Calculated properties

With r²SCAN, we obtain for tetragonal Fe1 Mn2 Mo1 Sn8 (space group #89) a volume per atom of 20.8 Å3/atom.
Calculations on monoclinic Be1 Bi1 O5 P1 (space group #14) with HSE06 yield a computed band gap of 4.06 eV.
With optB86b-vdW, we obtain for monoclinic Sb1 Se2 (space group #12) a magnetization M of 0.00 μB/atom.
With r²SCAN, we obtain for the (10-12) facet of trigonal As2 Ca4 Te3 Zn2 (space group #164) a γ_surf of 0.49 J m⁻².
With HSE06, we obtain for rhombohedral Al1 Bi1 O6 Sr1 Ti1 (space group #146) a computed smallest valence-to-conduction band separation at the same k-point of 4.72 eV and a computed E_g^SOC of 4.27 eV.
With r2SCAN+rVV10, we obtain for rhombohedral Bi2 Mg2 Sr6 Te5 (space group #166) a crystal density of 5.11 g/cm³, a ΔE vs. competing phases of 1 meV per atom and a cohesive energy per atom of 3.79 eV atom⁻¹.
With a fit to the RPA's screening (on r2SCAN's bands), we obtain for monoclinic Sr3WO6 (tristrontium tungstate) (space group #14) a range-separation parameter of the model dielectric function of 1.39 Å⁻¹.
Calculations on tetragonal Al2 Ga3 Sc1 (space group #115) with r²SCAN yield a volume per atom of 18.0 Å3/atom.
With RPBE, we obtain for the (001) facet of monoclinic Ag6 Ba5 C32 (space group #10) a ΔE_ads(OH) at the RPBE level of -2.04 eV.
With the study of a defect in HSE06 (on r2SCAN+rVV10's structures), we obtain for an interstitial H atom in monoclinic Ga1 Ge1 O6 Sr1 Y1 (space group #7) an E_C − E_D of interstitial hydrogen (HSE06) of 0.17 eV, a HSE06 defect acceptor level above the VBM of 4.52 eV and a deepest defect energy level above the VBM or below the CBM, whichever is closer (DFT-HSE06) of 0.17 eV.
With r²SCAN, we obtain for AlSiCN (space group Pmn21) a shear modulus G of 163 GPa and a Young's modulus (Y) of 391 GPa.
With BEEF-vdW, we obtain for CsIr2Al9 (space group P6/mmm) a crystal density of 5.25 g/cm³ and a total density of states (TDOS) at E_F of 0.23 per eV per atom.
Calculations on hexagonal BaTa2O6 (barium metatantalate) (space group #193) with r2SCANh yield a volume per atom of 15.6 Å3/atom.
With r²SCAN, we obtain for rhombohedral N2 Ni1 Zr1 (space group #166) a formation energy per atom of -0.94 eV atom⁻¹.
Calculations on tetragonal Al1 B1 Li2 S4 (space group #82) with a calculation of effective masses (r2SCAN on HSE06's structure, without spin-orbit coupling) yield a m*_DOS,e of 0.44 m_e, a valence-band DOS effective mass of 1.27 m_e, a direction-averaged hole mass of 1.14 m_e, a closest approach in energy of the next band to the lowest conduction band in the vicinity of the CBM of 1.72 eV, a smallest principal value of the conduction-band effective mass tensor of 0.40 m_e and a m*_e along the heaviest axis of 0.47 m_e.
Calculations on orthorhombic Cs1 Li1 O1 (space group #64) with HSE06 yield a computed smallest valence-to-conduction band separation at the same k-point of 3.80 eV.